| compound | functional | density of states N(E) averaged over approximately E_F ± 0.2 eV [states/eV per atom] |
|---|---|---|
| hcp Rh | DFT-LDA | 1.560 |